First-principles data

We ran DFT-LDA on C$_{4}$H$_{12}$Si (space group Pnma) (under 6 GPa) and found that its hole mass (harmonic mean over directions) is 1.321 m_e.